Simulation summary

| compound | case | theory | remark | defect level (+2/+1) above E_V of silicon [eV] |
|---|---|---|---|---|
| V_O near the SiO2/Si(001) interface, model 3 | 0.4 Å from interface 1 in a-SiO2, coordinated by 2 Si | TASK | one site in one model; a metastable level in HSE06; the same calculation in HSE06 missed its lab check | 0.06 |